* 4H-silicon carbide, S-vacancy pair (S_C–V_C), 4H polytype, charge +1, spin 1/2, on the hexagonal site of C and the quasi-cubic site of C, about Cs symmetry, nucleus: Si with 2 C at 2.01 Å, 1 Si at 2.33 Å and 1 S at 2.44 Å, 2.66 Å from the atom with the most spin: DD-PBE0 on HSE06 geometries net spin within the atom's Voronoi cell 0.118 electrons
* diamond cubic Si [Fd-3m], Sn on Si's site next to interstitial Ni, charge +1, spin 1/2, about Cs symmetry, nucleus: Ni with 5 Si at 2.26 to 2.38 Å and 1 Sn at 2.52 Å, part of the defect and with the most spin: HSE06 (remark: sensitive to the k-mesh) net spin within the atom's Voronoi cell 0.444 electrons, integrated s spin density inside the atomic PAW sphere 0.001 electrons, p-orbital spin population in the atom's PAW sphere -0.003 electrons, d contribution to the site's PAW-sphere spin magnetisation 0.473 electrons
* monoclinic zirconium dioxide, Cl-F pair (Cl_O–F_i), charge -1, spin 1/2, on the O site with 3 Zr at a mean 2.09 Å, about C1 symmetry, nucleus: Zr with 7 O at 2.04 to 2.35 Å and 1 Cl at 3.26 Å, 4.01 Å from the atom with the most spin: HSE06 net spin within the atom's Voronoi cell 0.026 electrons, integrated s spin density inside the atomic PAW sphere 0.002 electrons, d contribution to the site's PAW-sphere spin magnetisation 0.019 electrons
* monoclinic hafnia, N-Cu pair (N_O–Cu_i), charge +1, spin 1/2, on the O site with 3 Hf at a mean 2.08 Å, about C1 symmetry, nucleus: Hf with 6 O at 2.05 to 2.23 Å and 1 N at 2.14 Å, 2.9 Å from the atom with the most spin: PBEsol on HSE06 geometries net spin within the atom's Voronoi cell -0.002 electrons
* HZO [Pc], Sr-Sr pair (Sr_Hf–Sr_Hf), polar orthorhombic phase, Hf and Zr in alternate (001) planes, charge -1, spin 1/2, about C1 symmetry, nucleus: Hf with 7 O at 2.03 to 2.22 Å, 2.11 Å from the atom with the most spin: DD-PBE0 on HSE06 geometries (remark: this charge is never the stable one) net spin within the atom's Voronoi cell -0.012 electrons